Calculated properties

r2SCAN run on H₂ZnO₂, free-standing 2D crystal, biaxial in-plane strain ε = +1% (remark: without LO-TO splitting) finished: ω_max(Γ) = 3863 cm⁻¹
PBE+D3(BJ) run on Ta2W2S5Se3 (Cm) finished: ΔEf = -0.92 eV per atom
MEAM (force field) run on MnFe2 (P-3m1) finished: lowest ω_opt(Γ) (< 0 if imaginary) = 88.58 cm⁻¹
GW (G₀W₀@PBE) run on orthorhombic Al₂ScYN₄ (Pmm2) finished: computed direct gap Eg,dir = 1.985 eV
PBEsol run on NbMo2CrN4 (P-6m2) finished: ΔEf = -0.79 eV per atom
r2SCAN run on CaCl2 (P42/mnm), at 3 GPa finished: directionally averaged hole effective mass (harmonic mean) = 1.943 m0
r2SCAN run on monoclinic BiIn₂HgMg₂ (Pm) finished: DOS near EF (about ±0.4 eV) = 0.378 states/eV per atom
rVV10 run on orthorhombic Mo₃WTe₈ (Imm2), -2.4% (010) biaxial strain finished: cell volume per atom = 25.7 A^3/atom
PBEsol run on rhombohedral ZrHfO₄ (R-3m) finished: unit-cell edge length a = 3.565 Å, unit-cell parameter c = 17.47 Å, D_calc = 8.646 g/cm^3, average distance from each atom to its closest neighbor = 2.176 Å
MACE-MPA-0 (machine-learned potential) run on tetragonal Mg₂SSe (P4/mmm), uniaxially strained by +1.5% along [110] (remark: without LO-TO splitting) finished: ω_max(Γ) = 258 cm⁻¹
r2SCAN run on monoclinic SnHfGe₄Si₂O₁₆ (Cm), -3% (100) biaxial strain finished: computed direct gap Eg,dir = 3.538 eV
PBE run on LaLuSc2O6 (P-3m1) (remark: doubtful: it includes the strain energy of another functional's geometry) finished: ΔEf = -3.51 eV per atom